crystal & case & method & remark & result \\
\hline
V_O in a-In-Ga-O (In:Ga = 2:1) & 180-atom cell, configuration 3 & HSE06 + transition-state theory with r²SCAN prefactors & a learned potential made the glass; not checked against measurements & activation energy of the defect's diffusivity (charge +2, 100 to 400 °C) 1.29 eV; log10 of the diffusivity's Arrhenius prefactor in cm²/s (charge +2, 100 to 400 °C) 0.1 \\
gas-phase reaction CoBr3 → CoBr2 + Br & - & PBE0-D3(BJ) & - & bond dissociation enthalpy at 298 K 138.7 kJ/mol; reaction entropy at 298 K and 1 bar 113 J/(mol K) \\
CsCl-type LaZn & at the r2SCAN equilibrium geometry & LAK + Boltzmann transport with a constant mean free path & the same calculation in r2SCAN missed its lab check; the lattice has imaginary phonons at 295 K in one or more functionals & ordinary weak-field Hall coefficient at 295 K (negative if electron-like) -1.03 ×10⁻¹⁰ m³/C \\
CHC(C)C adsorbed on the Ru (10-15) facet & - & r²SCAN+rVV10//rev-vdW-DF2 & the same calculation in rev-vdW-DF2 missed its lab check & formation energy (against CH4(g) and H2(g)) 5.61 eV \\